Pb2SSe (space group #25) was studied in DFT (LDA), where its formation energy equals -0.55 eV atom⁻¹.
Pb2SeTe (space group P-4m2) was studied in DFT-PBEsol, where its mean atomic volume equals 42.6 Å³ per atom.
Within optB88-vdW, Pb2ZrSnO6 (space group #87) is found to have an effective mass of electrons of 0.32 m0.
Within DFT-PBEsol, Sc2MnSe4 (space group Fd-3m) (-3% uniaxial strain along [001]) is found to have a D_calc of 4.673 g/cc, a mean NN distance of 2.528 angstrom, a shortest Sc–neighbor distance in the first coordination shell of 2.669 angstrom, a d_max from Sc to its first coordination shell of 2.687 angstrom and a mean lateral strain ε_lat of 1.198 %.
Within DFT-PBE, Tl2La2Sb2O (space group #44) is found to have an average DOS within approximately ±0.2 eV of the Fermi level of 0.274 states/eV per atom.
Sn3PtSe8 (space group #12) (-0.5% equibiaxial strain in (001)) was studied in HSE06@PBE, where its calculated band gap E_g equals 0.85 eV.
GeSi3 (space group P3m1) (-0.8% uniaxial strain along [0001]) was studied in DFT-PBE, where its a-axis length equals 3.907 angstrom, its lattice constant c equals 6.395 angstrom, its D_calc equals 3.081 g/cc, its mean NN distance equals 2.382 angstrom, its shortest Si–neighbor distance in the first coordination shell equals 2.370 angstrom and its d_max from Si to its first coordination shell equals 2.429 angstrom.
silver nitrate (space group #167) was studied in DFT-PBE, where its D_calc equals 4.061 g/cc, its mean NN distance equals 1.518 angstrom, its a-axis length equals 5.213 angstrom, its lattice constant c equals 17.71 angstrom and its avg. NN distance at the Ag site (6 neighbors) equals 2.494 angstrom. As measured, it has a = 5.203, c = 17.045 Å (calcite type (NaNO3 structure), hexagonal cell, 437 K). As measured, AgNO3 (Pbca) has a density of 4.4 g/cm³ (298 K).
Within DFT-PBE, FeB-type hafnium monosilicide (remark: doubtful: it includes the strain energy of another functional's geometry) is found to have a formation energy of -0.84 eV atom⁻¹. Experiment gives HfSi (Pnma) a formation enthalpy of -142.26 kJ/mol, or -0.73719 eV/atom.
Within DFT-PBE, MgFeO2 (space group Pmmm) (+1% biaxial strain in the (001) plane) is found to have an a-axis length of 3.001 angstrom, a lattice parameter b of 3.126 angstrom, a lattice constant c of 4.248 angstrom, a D_calc of 4.673 g/cc, a mean NN distance of 2.124 angstrom and a shortest O–neighbor distance in the first coordination shell of 2.124 angstrom.
RuIrNiSi6 (space group #107) (P = 4.5 GPa) was studied in DFT-r2SCAN, where its mean atomic volume equals 14.0 Å³ per atom.
Ir3Cu4Al5 (space group #35) was studied in PET-OMat-S (machine-learned potential), where its formation energy equals -0.15 eV atom⁻¹.